{"formula": "VTiTaN₃", "sg": "P3, no. 143", "xc": "r2SCAN meta-GGA", "phonon-limited resistivity at 300 K [μΩ cm]": 36.5}
{"formula": "GaFe₅", "sg": "Cmmm, no. 65", "case": "(001) biaxial strain, ε = -0.8%", "xc": "r2SCAN meta-GGA", "longest distance from Ga to its first shell of neighbours [Å]": 3.103, "strain normal to the (001) plane [%]": 1.204}
{"formula": "Zr₂LuN₃", "sg": "P3̄m1, no. 164", "xc": "optB86b-vdW+U", "computed band gap [eV]": 0.00}
{"formula": "Sc₂Se₃", "sg": "P3̄m1, no. 164", "case": "constrained to the Sc₂S₃ lattice", "lab value": "unstrained Sc2Se3 (Fddd): band gap 2.13 eV", "xc": "HSE06+D3(BJ)", "computed band gap [eV]": 1.24}
{"formula": "CuFr₅O₂Po", "sg": "P4/mmm, no. 123", "case": "+1% axial strain in the [110] direction", "xc": "HSE06 hybrid DFT", "computed band gap [eV]": 1.30}
{"formula": "PtPdSr₂", "sg": "R3m, no. 160", "xc": "r2SCAN meta-GGA", "density [g/cm³]": 5.866, "mean distance to the nearest neighbour [Å]": 2.898, "lattice constant a [Å]": 4.471, "lattice constant c [Å]": 23.39, "mean distance from the Pt site to its 3 nearest neighbours [Å]": 2.581}
{"formula": "AlBN₂", "sg": "R3m, no. 160", "case": "external pressure of 4.5 GPa", "xc": "r2SCAN meta-GGA", "lattice constant a [Å]": 2.835, "lattice constant c [Å]": 13.91, "density [g/cm³]": 3.387, "mean distance to the nearest neighbour [Å]": 1.635, "shortest distance from Al to its first shell of neighbours [Å]": 1.791, "longest distance from Al to its first shell of neighbours [Å]": 1.862}
{"formula": "Li4CdN2", "sg": "R-3m", "xc": "MS1", "formation energy [eV/atom]": -0.30}
{"formula": "Mg6La4CuAg", "sg": "Fmm2", "xc": "PBEsol+D3(BJ)", "remark": "doubtful: it includes the strain energy of another functional's geometry", "formation energy [eV/atom]": -0.03}
{"formula": "ZrS2", "sg": "P63mc", "xc": "DFT-LDA", "volume [Å³/atom]": 21.2}
{"formula": "GaMg₂Ag", "sg": "R3m, no. 160", "xc": "RPA@r2SCAN", "formation energy [eV/atom]": -0.09}
{"formula": "Tl₂GaZr", "sg": "I4/mmm, no. 139", "xc": "DFT (PBEsol)", "remark": "without LO-TO splitting", "highest zone-center phonon frequency [cm-1]": 166}
{"formula": "Cu₂CdGeTeSe₃", "sg": "Cm, no. 8", "case": "constrained to the MgCu₂GeTeSe₃ lattice", "xc": "PBEsol0", "computed band gap [eV]": 1.35}
{"formula": "Ca₂SiSe₄", "sg": "Ama2, no. 40", "xc": "r2SCAN meta-GGA", "volume [Å³/atom]": 26.1}
{"formula": "Ga₂ScLa", "sg": "P4/mmm, no. 123", "case": "+1% axial strain in the [001] direction", "xc": "r2SCAN meta-GGA", "lowest optical phonon at the zone centre (negative if imaginary) [cm⁻¹]": 82.66}
{"formula": "CrB-type YGe", "xc": "HSEsol", "volume [Å³/atom]": 22.0}
{"formula": "rhombohedral BiBaO₃", "case": "(112̄0) biaxial strain, ε = +0.75%", "xc": "MN15-L", "remark": "doubtful: the cells may differ in a second way, such as a distortion that only some of them made, so their differences needn't come from the stated change", "computed band gap [eV]": 0.37}
{"formula": "AgLi₃Ba₄As₄", "sg": "Imm2, no. 44", "xc": "DFT-LDA", "remark": "doubtful: it includes the strain energy of another functional's geometry", "formation energy [eV/atom]": -0.97}
{"formula": "TaZrAs₂", "sg": "P6̄m2, no. 187", "xc": "r2SCAN meta-GGA", "formation energy [eV/atom]": -0.81}
{"formula": "Ti2Pt2Ni2InAl", "sg": "P-4m2", "xc": "r2SCAN meta-GGA", "formation energy [eV/atom]": -0.72}
{"formula": "Al₂TiHf", "sg": "P4/mmm, no. 123", "xc": "HSE06 hybrid DFT", "remark": "doubtful: it includes the strain energy of another functional's geometry", "formation energy [eV/atom]": -0.41}
{"formula": "Zn₂AgY₃", "sg": "P4/mmm, no. 123", "xc": "HSE06 hybrid DFT", "density of states within about 0.4 eV of the Fermi level [states/eV per atom]": 0.617}
{"formula": "KB3S5", "sg": "P1", "xc": "MACE-MPA-0 (machine-learned potential)", "formation energy [eV/atom]": -0.64}
{"formula": "Ru₅Ta", "sg": "P6̄2m, no. 189", "xc": "WC", "density of states within about 0.2 eV of the Fermi level [states/eV per atom]": 1.050}